First-principles data

crystal	space group	system	method	remark	result
Ta4TiNbC2N4	#156	-	MACE-MPA-0 (machine-learned potential)	without LO-TO splitting	highest phonon wavenumber at q = 0 (without LO–TO splitting) 496 1/cm
Cs2PbO3	Cmcm	+3% biaxial strain in the (001) plane, other dimensions held	MACE-MPA-0+D3(BJ) (machine-learned potential)	-	E(ε) − E(0) 9.944 meV per atom; mean in-plane stress (negative in compression) 2.101 GPa
In3Ga2AlP6	#8	uniaxial strain ∥ [100]: +1%	DFT-r2SCAN	-	distance from Ga to its farthest first-shell neighbor 2.435 Å; mean strain normal to the load axis -0.218 %
GaTaC2	P3m1	-	DFT-PBE	-	density of states N(E) averaged over approximately EF ± 0.4 eV 0.289 states/eV per atom
Ca6SnO8	#225	-	CHGNet 0.3.0 (machine-learned potential)	-	mean atomic volume 14.8 Å³/atom
HfTa2C2Si	#164	P = 5 GPa	DFT-r2SCAN	-	density of states N(E) averaged over approximately EF ± 0.2 eV 0.543 states/eV per atom
WVO4	#65	uniaxial strain ∥ [100]: +2.4%	DFT-PBE	-	distance from V to its farthest first-shell neighbor 2.016 Å; mean strain normal to the load axis -0.446 %
Sn4S2SeTe	-	nanosheet	DFT-HSE06	-	calculated smallest direct gap 1.114 eV